Calculated properties

4H-SiC, complex of an As-for-Si substitution and H at an interstitial site (As_Si–H_i), on the quasi-cubic site of Si, net spin 1 μB at charge +1 and 0 μB at charge 0, in a metastable form at charge +1 / DD-r2SCAN (remark: one charge is never the lowest (negative U); such values missed their lab check) / relaxation energy (charge +1, from the geometry of charge 0): 0.56 eV / Huang Rhys factor (charge +1, from the geometry of charge 0): 8.3 / effective phonon energy (charge +1, along the +1/0 configuration coordinate): 62 meV / relaxation energy (charge 0, from the geometry of charge +1): 0.66 eV / Huang Rhys factor (charge 0, from the geometry of charge +1): 8.9 / effective phonon energy (charge 0, along the +1/0 configuration coordinate): 70 meV